DFT results

compound  system  functional  remark  result
gaseous Zr(NMe2)2  name: bis(dimethylamido)zirconium  ωB97M-V//ωB97X-D3(BJ)  a ground state's spin is unsure; spin-contaminated  electronic energy of the triplet relative to the singlet 0.14 eV
gaseous ZrOBr⁻  singlet, anion of: bromooxozirconium  ωB97M-V//ωB97X-D3(BJ)  spin-contaminated  electronic energy of the triplet relative to the singlet 0.24 eV
gaseous RuO2(OH)⁻  singlet, anion of: hydroxodioxoruthenium  r²SCAN-D4//ωB97X-D3(BJ)  -  electronic energy of the triplet relative to the singlet 0.22 eV
gaseous RhO2⁻  singlet, anion of: rhodium dioxide  r²SCAN-D4//ωB97X-D3(BJ)  -  electronic energy of the triplet relative to the singlet 0.37 eV
gaseous Mg(allyl)⁺  singlet, cation of: (allyl)magnesium  ωB97M-V//ωB97X-D3(BJ)  -  electronic energy of the triplet relative to the singlet 0.56 eV
gaseous MoCpH(CO)  name: carbonyl(cyclopentadienyl)hydridomolybdenum  ωB97M-V//ωB97X-D3(BJ)  -  electronic energy of the triplet relative to the singlet 0.17 eV; electronic energy of the quintet relative to the singlet 0.21 eV
gaseous Nb(NtBu)F2⁻  singlet, anion of: (tert-butylimido)difluoroniobium  B2GP-PLYP-D3(BJ)//ωB97X-D3(BJ)  -  electronic energy of the triplet relative to the singlet 0.38 eV
gaseous WF3(NH2)  name: amidotrifluorotungsten  r²SCAN-D4//ωB97X-D3(BJ)  -  electronic energy of the triplet relative to the singlet 0.22 eV
gaseous Ni(allyl)⁺  singlet, cation of: (allyl)nickel  PBE0-D3(BJ)//ωB97X-D3(BJ)  -  electronic energy of the triplet relative to the singlet 0.40 eV
gaseous CuO⁻  singlet, anion of: copper monoxide  ωB97M-V//ωB97X-D3(BJ)  -  electronic energy of the triplet relative to the singlet 0.25 eV
gaseous AsF2⁻  singlet, anion of: arsenic difluoride  PBE0-D3(BJ)//ωB97X-D3(BJ)  -  electronic energy of the triplet relative to the singlet 0.24 eV
gaseous BH(NMe3)  name: hydrido(trimethylamine)boron  B2GP-PLYP-D3(BJ)//ωB97X-D3(BJ)  a ground state's spin is unsure  electronic energy of the triplet relative to the singlet 0.23 eV
gaseous WO2  name: tungsten dioxide  B2GP-PLYP-D3(BJ)//ωB97X-D3(BJ)  -  electronic energy of the triplet relative to the singlet 0.22 eV
gaseous Ir(Me-amd)  name: (N,N'-dimethylacetamidinato)iridium  r²SCAN-D4//ωB97X-D3(BJ)  -  electronic energy of the triplet relative to the singlet 0.25 eV
gaseous CrF5⁺  singlet, in loosely held pieces, cation of: chromium pentafluoride  r²SCAN-D4//ωB97X-D3(BJ)  a ground state's spin is unsure  electronic energy of the triplet relative to the singlet 0.00 eV
gaseous Ta(NMe2)3  name: tris(dimethylamido)tantalum  PBE0-D3(BJ)//ωB97X-D3(BJ)  -  electronic energy of the triplet relative to the singlet 0.17 eV
gaseous HfMeF  name: fluoro(methyl)hafnium  PBE0-D3(BJ)//ωB97X-D3(BJ)  the spin-orbit correction may lower a closed shell slightly too much  electronic energy of the triplet relative to the singlet 0.30 eV
gaseous HfH(NMe2)2⁻  singlet, anion of: bis(dimethylamido)hydridohafnium  r²SCAN-D4//ωB97X-D3(BJ)  -  electronic energy of the triplet relative to the singlet 0.20 eV
gaseous Ti(C5Me5)(OMe)2⁻  singlet, anion of: dimethoxo(pentamethylcyclopentadienyl)titanium  B2GP-PLYP-D3(BJ)//ωB97X-D3(BJ)  a ground state's spin is unsure; more diffuse functions might bind the anion more; the ion is at best metastable  electronic energy of the triplet relative to the singlet 0.23 eV
gaseous RhBr4⁺  singlet, cation of: rhodium tetrabromide  B2GP-PLYP-D3(BJ)//ωB97X-D3(BJ)  -  electronic energy of the triplet relative to the singlet 1.38 eV; electronic energy of the quintet relative to the singlet 1.40 eV
gaseous Rh(CO)(PMe3)⁺  singlet, cation of: carbonyl(trimethylphosphine)rhodium  PBE0-D3(BJ)//ωB97X-D3(BJ)  -  electronic energy of the triplet relative to the singlet 0.57 eV
gaseous TaCl2(OMe)  name: dichloro(methoxo)tantalum  ωB97M-V//ωB97X-D3(BJ)  spin-contaminated  electronic energy of the triplet relative to the singlet 0.17 eV
gaseous Nb(OMe)3  name: trimethoxoniobium  PBE0-D3(BJ)//ωB97X-D3(BJ)  -  electronic energy of the triplet relative to the singlet 0.11 eV
gaseous Ni(dmamp)2  name: bis(1-dimethylamino-2-methyl-2-propoxo)nickel  B2GP-PLYP-D3(BJ)//ωB97X-D3(BJ)  -  electronic energy of the triplet relative to the singlet 0.24 eV
gaseous Rh(acac)2⁺  singlet, cation of: bis(acetylacetonato)rhodium  PBE0-D3(BJ)//ωB97X-D3(BJ)  a ground state's spin is unsure  electronic energy of the triplet relative to the singlet -0.12 eV
gaseous WSF2  name: difluorosulfidotungsten  B2GP-PLYP-D3(BJ)//ωB97X-D3(BJ)  -  electronic energy of the triplet relative to the singlet 0.36 eV
gaseous TiF3(NH3)⁻  singlet, in loosely held pieces, anion of: amminetrifluorotitanium  B2GP-PLYP-D3(BJ)//ωB97X-D3(BJ)  a ground state's spin is unsure  electronic energy of the triplet relative to the singlet -0.08 eV
gaseous Rh(PF3)2⁺  singlet, cation of: bis(trifluorophosphine)rhodium  ωB97M-V//ωB97X-D3(BJ)  -  electronic energy of the triplet relative to the singlet 0.46 eV
gaseous Ru(allyl)(CO)⁺  singlet, cation of: (allyl)(carbonyl)ruthenium  ωB97M-V//ωB97X-D3(BJ)  -  electronic energy of the triplet relative to the singlet 0.23 eV
gaseous Ir(C2H4)⁻  singlet, anion of: (ethylene)iridium  B2GP-PLYP-D3(BJ)//ωB97X-D3(BJ)  a ground state's spin is unsure  electronic energy of the triplet relative to the singlet 0.06 eV
gaseous ZrCl2(NEtMe)⁻  singlet, anion of: dichloro(ethylmethylamido)zirconium  PBE0-D3(BJ)//ωB97X-D3(BJ)  -  electronic energy of the triplet relative to the singlet 0.03 eV
gaseous Hf(EtCp)⁺  singlet, cation of: (ethylcyclopentadienyl)hafnium  PBE0-D3(BJ)//ωB97X-D3(BJ)  a ground state's spin is unsure  electronic energy of the triplet relative to the singlet -0.04 eV